{"compound": "Ba-substituted perovskite SrTiO₃ (3 Ba on Sr sites per 4 formula units)", "system": "lowest arrangement found, (110) film at -2% biaxial strain, space group Pmm2", "method": "r2SCAN+rVV10", "remark": "not checked against measurements; for one orientation of the dopants", "effective coordination number of Sr": 11.7, "Δr_max(Sr) from the ideal site [Å]": 0.12, "average distance from Ti to its bonded neighbors [Å]": 1.948, "minimum bond length around Ti [Å]": 1.873, "effective coordination number of Ti": 5.6, "Δr_max(Ti) from the ideal site [Å]": 0.15}